With BEEF-vdW, we obtain for a neutral Ti vacancy in a sheet of zirconium titanium tin selenide ZrTi$_{2}$Sn$_{2}$Se$_{10}$ (simulation box of 30 atoms) (remark: doubtful) a workfunction of 6.0 eV.
Calculations on a (1 0 0) slab of gadolinium platinum germanide GdPt$_{2}$Ge$_{2}$ (P4/nmm, #129) (thickness t = 4.3 Å) with HSE06 hybrid DFT yield a workfunction of 3.9 eV.
With r2SCAN meta-GGA, we obtain for the (10-11) surface of V4Pt (R-3m) (3.5 Å film) a workfunction of 3.8 eV.
Calculations on a (1 1 0) slab of intermetallic MgWRh$_{2}$ (P4/mmm, #123) (thickness t = 8.1 Å) with r2SCAN meta-GGA yield a workfunction of 4.6 eV.
Calculations on the (100) surface of KNi2Sb2P2 (Immm) (15.7 Å film) with r2SCAN meta-GGA yield a workfunction of 3.9 eV.
Calculations on a (1 1 0) slab of intermetallic Zr$_{3}$Ti$_{2}$Ag (P4/mmm, #123) (thickness t = 6.5 Å) with HSE06 hybrid DFT yield a workfunction of 3.8 eV.
Calculations on the (10-10) surface of Ca2Au3Zn6 (P-62m) (19.8 Å film) with HSE06 hybrid DFT yield a workfunction of 3.7 eV.
Calculations on a (1 0 0) slab of intermetallic SrAuIn (Pnma, #62) (thickness t = 11.5 Å) with r2SCAN+SOC yield a workfunction of 3.8 eV.
Calculations on the (010) surface of Co5NiGa6 (Cmmm) (12.0 Å film) with r2SCAN meta-GGA (remark: doubtful) yield a workfunction of 4.6 eV.
Calculations on the (11-20) surface of CrMo2CN2 (P-6m2) (5.6 Å film) with DFT (PBEsol) yield a workfunction of 4.6 eV.
Calculations on a (10$\bar{1}$0) slab of vanadium zinc nitride V$_{2}$ZnN (P6$_{3}$/mmc, #194) (thickness t = 12.4 Å) with DFT (PBEsol) yield a workfunction of 4.1 eV.
With DFT (PBEsol), we obtain for a (1 0 1) slab of intermetallic TiNb$_{2}$Ga$_{4}$ (I4/mmm, #139) (thickness t = 4.2 Å) a workfunction of 4.5 eV.
With HSE06 hybrid DFT, we obtain for a (010) slab of intermetallic Au$_{2}$Zn$_{2}$Al (~14 Å thick, indexed on the ordered crystal's axes, outermost Au replaced by Pd) (remark: doubtful: the cells may differ in a second way, such as a distortion that only some of them made, so their differences needn't come from the stated change) a workfunction of 4.3 eV.
Calculations on a (1 0 0) slab of intermetallic SrZnGa (Imm2, #44) (thickness t = 9.2 Å) with DFT (PBEsol) yield a workfunction of 3.4 eV.
With optPBE-vdW, we obtain for a (1 0 1) slab of intermetallic Ba$_{2}$Zn (I4/mcm, #140) (thickness t = 13.7 Å) a workfunction of 2.7 eV.
With HSE12s, we obtain for the (100) surface of Ba8Ca (I4/mmm) (19.1 Å film) a workfunction of 2.3 eV.
With r2SCAN+SOC, we obtain for a (0 1 0) slab of intermetallic BaZn$_{2}$Al$_{5}$ (Immm, #71) (thickness t = 11.0 Å) a workfunction of 4.0 eV.
With EV93, we obtain for a (0001) film of Rh (about 13 Å thick) a workfunction of 4.4 eV.
With TM, we obtain for a (010) film of Hf2TiIrO8 (about 10 Å thick ({110} on the underlying tetragonal axes)) a workfunction of 5.5 eV.
Calculations on the (100) surface of SrMg2PtGe (I4mm) (6.6 Å film) with HSE06 hybrid DFT yield a workfunction of 3.3 eV.
Calculations on a (101) film of Ru2PtAl3 (about 11 Å thick ({310} on the underlying cubic axes)) with DFT (PBEsol) yield a workfunction of 4.0 eV.
Calculations on a (1 1 0) slab of titanium niobium nitride Ti$_{2}$Nb$_{3}$N$_{5}$ (I4/mmm, #139) (thickness t = 8.6 Å) with r2SCAN meta-GGA yield a workfunction of 2.8 eV.
Calculations on the (10-10) surface of Ti3W3Al2 (R32) (8.2 Å film) with HSE06 hybrid DFT yield a workfunction of 4.0 eV.
Calculations on a (11$\bar{2}$0) slab of intermetallic Co$_{3}$Al$_{4}$ (R3m, #160) (thickness t = 4.1 Å) with HISS (remark: doubtful) yield a workfunction of 4.3 eV.